Zn2GeTe4 (I-4) by WC -> computed lowest direct bandgap 0.402 eV
SbNO (P32) by MS1 -> computed lowest direct bandgap 1.607 eV
lonsdaleite Ge, (0001) biaxial strain, ε∥ = +2.4%, ε⊥ = 0 by hybrid DFT (HSE06) -> computed Eg 0.00 eV
AuInPd (F-43m) by DFT (r2SCAN) -> average volume per atom 20.8 Å³ per atom
CaGeN (P4/nmm), ε_[001] = +2%, uniaxial by HISS -> mean density of states in a window of roughly ±0.2 eV centred on EF 0.139 states/eV per atom, E_strain 5.175 meV/atom, stress along the uniaxial loading direction (positive for tension) 5.129 GPa
Al4GeHfO10 (Amm2) by hybrid DFT (HSE06) -> computed Eg 5.88 eV
PtNi3Ge2 (P4mm) by hybrid DFT (HSE06) (remark: doubtful: it includes the strain energy of another functional's geometry) -> enthalpy of formation -0.40 eV per atom
Sn2Ge3SiN8 (R3m) by DFT (r2SCAN) -> average volume per atom 10.7 Å³ per atom
GeSe2 (I-42d) by r2SCAN+D3(BJ)-ATM -> orientationally averaged electronic relative permittivity εr,∞ 6.522, mean long-wavelength refractive index 2.554, ne − no 0.066; vs experiment: GeSe2 (phase not stated): refractive index 3.32 (at 589 nm, greatest principal value)
BaMgZn2 intermetallic (Fm-3m) by HSE12s -> mean density of states in a window of roughly ±0.2 eV centred on EF 0.671 states/eV per atom, Fermi velocity averaged over the Fermi surface 4.178 10⁵ m/s
Cd2Mg4SOTe4 (C2) by M05-2X -> computed lowest direct bandgap 4.042 eV
HfZr2AlC4 (hafnium zirconium aluminum carbide) (Pmmm) by DFT (PBEsol) -> enthalpy of formation -0.47 eV per atom